DFT results

[HSE06] alpha-quartz SiO2 in P3_221, No. 154, vacancy-Zr pair (VO–ZrSi), charge -1, spin 1/2, about C1 symmetry, nucleus: O with 2 Si at 1.60 to 1.62 Å, 3.63 Å from the atom with the most spin: ¹⁷O Fermi contact term = -6.46 MHz, ¹⁷O anisotropic hfi parameter (A∥ − a)/2 = -0.75 MHz, oxygen-17 quadrupole coupling constant (QCC) = -5.38 MHz, nuclear quadrupole coupling asymmetry η = 0.14, Voronoi spin population of the atom = 0.023 electrons, atomic s spin population ρ_s (PAW sphere) = 0.001 electrons
[DD-PBE0 on HSE06 geometries] monoclinic HfO2 in P2_1/c, No. 14, Au-for-Hf substitution (AuHf), charge 0, spin 1/2, about C1 symmetry, nucleus: O with 2 Hf at 2.07 to 2.10 Å and 1 O at 2.36 Å, with the most spin (remark: this charge is never the stable one): ¹⁷O Fermi contact term = -43.1 MHz, ¹⁷O anisotropic hfi parameter (A∥ − a)/2 = -117 MHz, oxygen-17 quadrupole coupling constant (QCC) = -13.0 MHz, Voronoi spin population of the atom = 0.767 electrons
[DD-PBE0 on HSE06 geometries] monoclinic ZrO2 in P21/c, Ge on Zr's site, charge +1, spin 1/2, about C1 symmetry, nucleus: O with 3 Zr at 2.14 to 2.21 Å, with the most spin: ¹⁷O Fermi contact term = -44.8 MHz, ¹⁷O anisotropic hfi parameter (A∥ − a)/2 = -115 MHz, oxygen-17 quadrupole coupling constant (QCC) = -12.1 MHz, Voronoi spin population of the atom = 0.739 electrons
[PBEsol on HSE06 geometries] HfSiO4 in I41/amd, Si on Hf's site, charge -1, spin 1/2, about C1 symmetry, nucleus: O with 2 Si at 1.67 to 1.78 Å and 1 Hf at 2.22 Å, 1.78 Å from the atom with the most spin: ¹⁷O Fermi contact term = -18.8 MHz, ¹⁷O anisotropic hfi parameter (A∥ − a)/2 = -5.74 MHz, oxygen-17 quadrupole coupling constant (QCC) = 4.06 MHz, Voronoi spin population of the atom = 0.033 electrons